Formula; Space group; Case; Method; Remark; Mean nearest-neighbour distance [angstrom]; Film thickness (nucleus to nucleus) [angstrom]; Minimum nearest-neighbour distance [angstrom]
Cr3Rh4; C2/m; (100)-oriented surface, t_film = 8.2 Å; r2SCAN; doubtful; 2.534; 7.927; 2.494
3R-calcium digermanide; R-3m; (11-20)-oriented surface, t_film = 3.9 Å; r2SCAN; -; 2.560; 1.975; 2.368